Calculated properties

crystal  case  method  remark  result
the reaction (CH3)3CNH2* → CH3C(CH2)(CH3)NH2* + H* on Ir(111) precovered with 7.8 CO per nm²  1.03 nm² cell  optB88-vdW//rev-vdW-DF2  the same calculation in rev-vdW-DF2 missed its lab check on clean surfaces' barriers; the layer rearranges into a higher form than its reference, and a lower one may exist  activation energy from the adsorbed reactant 1.31 eV; saddle-point energy with respect to the gaseous reactant 0.37 eV; change in transition-state energy from the clean surface, with both energies relative to the gas 1.24 eV
(CH3)2NNH2* → CH3N(CH2)NH2* + H* step on the (0001) facet of Ru precovered with 1.3 DMBD per nm²  1.59 nm² cell, dmbd: 2,3-dimethylbutadiene  r²SCAN+rVV10//rev-vdW-DF2  the same calculation in rev-vdW-DF2 missed its lab check on clean surfaces' barriers  activation energy from the adsorbed reactant 0.64 eV
the reaction Rh(EtCp)(chd)* → Rh(cyclo[CH2CHCHCHCHCH])(EtCp)* + H* on Rh(211) precovered with 7.9 O per nm²  1.78 nm² cell, chd: 1,3-cyclohexadiene  rev-vdW-DF2  this method missed its lab check on clean surfaces' barriers; the layer rearranges into a higher form than its reference, and a lower one may exist; an adsorbate's ring lies on the surface, and has nearly left its metal  activation energy from the adsorbed reactant 1.11 eV